| formula | case | functional | distance between Er and its nearest neighbor Se in the 0 charge state [angstrom] | Er displacement from the ideal lattice site, charge state 0 [angstrom] |
|---|---|---|---|---|
| rhombohedral bismuth triselenide | Er_Bi center | r2SCAN+rVV10 | 2.83 | 0.14 |